DFT results

compound, system, method, remark, result
(101)-oriented alpha-cristobalite SiO2 with 4.9 Q3 Si-OH surface sites per nm², "band of the symmetric Si-C stretch of CH3 bonded to Si (mixed with the symmetric Si-O stretch of O bonded to two Si; one mode per cell) at the reacting site before the step O-SiMe3* + SiH2(NEt2)2 → O-SiH2(NEt2)* + SiMe3(NEt2) (earlier: SiMe3(NMe2) binds at O-H and loses NMe2 as HNMe2), A_cell = 1.6 nm²", r2SCAN+rVV10, "such values missed their lab check in r2SCAN+rVV10; less sure, as it couples to atoms that were held", wave number (harmonic) 600 1/cm; harmonic frequency with H replaced by D 545 1/cm
otherwise H-passivated (110) surface of Si, "band of the antisymmetric stretch of H bonded to B and Ge (one mode per cell) at the reacting site after the step B2H6(g) → BH3* + BH3(g) (at two bonded surface atoms (bare Ge and bare Ge)), A_cell = 1.3 nm²", rev-vdW-DF2, the product may have lower forms, wave number (harmonic) 1289 1/cm